Within r2SCAN, BaRhIrSn2 (I-4m2) is found to have an E_f of -0.6 eV atom⁻¹.
SrFeGe (P4/nmm) was studied in AM05 (remark: not the ground state; doubtful: it includes the strain energy of another functional's geometry), where its E_f equals -0.3 eV atom⁻¹.
Within PBEsol, Cu6ZnAl (P-6m2) is found to have an E_f of -0.1 eV atom⁻¹.
Within r2SCAN, BaAs2Sb (C2/m) is found to have an E_f of -0.7 eV atom⁻¹.